crystal & symmetry & case & measured & theory & remark & surface energy γ [J/m²] \\
\hline
rhombohedral WMo3 & R-3m & (0001)-oriented surface, 4.5 Å thick & - & MACE-MPA-0 (machine-learned potential) & - & 3.25 \\
tetragonal GeSc2Te4 & I-4m2 & (100)-oriented surface, 5.9 Å thick & - & DFT-PBEsol & doubtful: it includes the strain energy of another functional's geometry & 0.26 \\
W & Im-3m & (110) surface, 20.1 Å film & W (Im-3m): mean surface energy 2.9 J/m² & DFT-PBEsol & - & 3.59 \\
bct In & - & (001)-oriented surface, 13.7 Å thick & In (I4/mmm): mean surface energy 0.63 J/m² (generally measured just below the melting point) & PW91 & doubtful: it includes the strain energy of another functional's geometry & 0.34 \\